Calculated properties

| Crystal | Space group | Case | Method | Remark | Result |
|---|---|---|---|---|---|
| EuPt2Sn3 | No. 63 | - | PBE+U | - | net magnetization 1.18 μB per atom |
| RuCo3Si8 | No. 12 | - | GFN1-xTB (tight binding) | without LO-TO splitting | highest optical phonon frequency at Γ 415 1/cm |
| CsLuS2O8 | No. 12 | +1% biaxial strain in the (100) plane | PBE+D3(BJ) | - | V/N 18.6 Å^3/atom |
| Fe5CoNi4 | No. 12 | +6.75% shear strain between [010] and [001] | PBE | - | electronic density of states near the Fermi level (within about 0.2 eV) 0.809 states/eV per atom; spin polarisation in the vicinity of the Fermi level -55.97 %; maximum local spin moment 2.637 μ_B; strain energy 20.46 meV per atom; τ_shear 8.476 GPa |
| ordered Cd0.5Zn0.5Se0.75Te0.25 | No. 25 | +3.6% shear strain between [001] and [010] | Stillinger-Weber (force field) | without LO-TO splitting | highest optical phonon frequency at Γ 308 1/cm |
| SnPtS2Se2 | - | sheet, +1% uniaxial strain in its plane, at right angles to a shortest lattice vector | PBE0@PBE | doubtful | E_vac − E_VBM 6.35 eV |
| TiSiO4 | No. 164 | - | MACE-MPA-0 (machine-learned potential) | - | min. optical phonon freq. at Γ (imag. as negative) -188.4 1/cm |
| InGaSeTe | R3m | -2.4% biaxial strain in the (0001) plane | PBE+D3(BJ) | - | V/N 28.6 Å^3/atom |
| YGa3Al4N8 | Pm | - | PET-MAD-S 1.6 (machine-learned potential) | - | V/N 11.6 Å^3/atom |
| RuAl2 | No. 139 | -1% uniaxial strain along [100] | SevenNet-0 (machine-learned potential) | - | strain energy 0.422 meV per atom; σ (uniaxial, tension positive) -0.964 GPa |
| Ge2STe | Pm | +4.5% shear strain between [001] and [010] | WC | - | strain energy 1.748 meV per atom; τ_shear 0.503 GPa |
| Co3NiSiGe | No. 156 | - | SevenNet-0 (machine-learned potential) | without LO-TO splitting | highest optical phonon frequency at Γ 340 1/cm |